crystal; space group; case; functional; total magnetic moment per atom [μB per atom]
Ir3Co; Imm2; spins up-up-down; DFT-HSE06; 0.25